Compound; Symmetry; Theory; ΔH_f [eV atom⁻¹]
Ba₃Al₆Si₂O₁₆; C2; r2SCAN meta-GGA; -3.27